compound  symmetry  case  functional  result
SnSrO3  C2/m, No. 12  using the CaSnO3 cell parameters  r2SCAN  mean distance to the nearest neighbour 2.054 Å; mean distance from the Sr site to its 6 nearest neighbours 2.458 Å
SnCu2Ca2  Cmmm, No. 65  using the Y2Cu2Sn cell parameters  PBEsol  mean distance to the nearest neighbour 2.712 Å; mean distance from the Ca site to its 6 nearest neighbours 2.933 Å
Cd2Zn5O7  R3m  on the lattice of Mg2Zn5O7  r2SCAN  mean distance to the nearest neighbour 1.932 Å; mean distance from the Cd site to its 4 nearest neighbours 2.102 Å
Ba2V3O9  P21  +2.25% uniaxial strain along [001], other dimensions held  r2SCAN  mean distance to the nearest neighbour 1.839 Å; shortest distance from V to its first shell of neighbours 1.647 Å; longest distance from V to its first shell of neighbours 1.827 Å
GdSeF  P4/nmm  on the lattice of GdSF  PBEsol  mean distance to the nearest neighbour 2.553 Å; mean distance from the Se site to its 13 nearest neighbours 3.064 Å
GaK2F5  P4/mmm, No. 123  using the K2AlF5 cell parameters  r2SCAN  mean distance to the nearest neighbour 2.096 Å; mean distance from the Ga site to its 6 nearest neighbours 1.864 Å
TiNb5W2Al4  I4mm  +3.6% shear strain between [110] and [001]  r2SCAN  mean distance to the nearest neighbour 2.756 Å; shortest distance from Ti to its first shell of neighbours 2.758 Å; longest distance from Ti to its first shell of neighbours 3.357 Å
LuCsO2  P6_3/mmc, No. 194  using the RbLuO2 cell parameters  r2SCAN  mean distance to the nearest neighbour 2.416 Å; mean distance from the Cs site to its 6 nearest neighbours 2.920 Å